DFT results

La-Pd-Pt-Al compound La₂Pd₃PtAl₂ in P3m1, No. 156; r2SCAN meta-GGA; reflectance (450 nm): 40 %; reflectance (550 nm): 42 %; reflectance (633 nm): 51 %; reflectance (650 nm): 53 %
Hf6SiBi2 in P-62m; r2SCAN meta-GGA; energy of formation: -0.4 eV/atom
Nd₂NCl₂F in Ibam, No. 72; r2SCAN meta-GGA; energy of formation: -2.8 eV/atom
A15 Nb₃Pt; r2SCAN meta-GGA; interband ε2 (0.5 eV): 111; interband ε2 (0.75 eV): 88; interband ε2 (1 eV): 62; interband ε2 (1.25 eV): 49; interband ε2 (1.5 eV): 49; interband ε2 (2 eV): 35
Sn₂PTe in R-3m, No. 166; r2SCAN+rVV10; permittivity at 633 nm (ε1): -22; permittivity at 633 nm (ε2): 51
Na3PaCl7 in Cm; HSE06 hybrid DFT; calculated least direct gap: 3.28 eV
HfV(PO4)3 in R3c; r2SCAN meta-GGA; mean electron mass: 5.10 m_e
calcium rhodium arsenide CaRhAs in P-62m, No. 189; r2SCAN meta-GGA; mean Bader charge (Ca): 1.36 e; mean Bader charge (Rh): -0.43 e; mean Bader charge (As): -0.93 e
Nb₃SeBr₆Cl in P3m1, No. 156; r2SCAN+rVV10; nearest neighbours (Nb–Se): 2.51 Å; nearest neighbours (Nb–Br): 2.56 Å; nearest neighbours (Nb–Cl): 2.72 Å
barium calcium palladium oxide BaCa₂PdO₅ in Immm, No. 71; r2SCAN meta-GGA; mean Bader basin volume (Ba): 23.3 Å³; mean Bader basin volume (Ca): 11.8 Å³; mean Bader basin volume (Pd): 10.3 Å³; mean Bader basin volume (O): 13.6 Å³
lithium lead manganese oxide LiPb₂MnO₆ in R3, No. 146; r2SCAN meta-GGA; electrons per atom (filled shells, Pb 6s): 1.2; band centre from the Fermi level (filled shells, Pb 6s): -7.30 eV; electrons per atom (filled shells, Pb 6p): 0.9; band centre from the Fermi level (filled shells, Pb 6p): -4.50 eV; electrons per atom (filled shells, Mn 3d): 4.8; band centre from the Fermi level (filled shells, Mn 3d): -3.98 eV
titanium ruthenium germanide Ti₃Ru₄Ge in Pmmm, No. 47; r2SCAN meta-GGA; states at the Fermi level per eV per atom of its element (Ti 3d): 0.20; states at the Fermi level per eV per atom of its element (Ru 4d): 0.068; states at the Fermi level per eV per atom of its element (Ge 4s): 0.009; states at the Fermi level per eV per atom of its element (Ge 4p): 0.045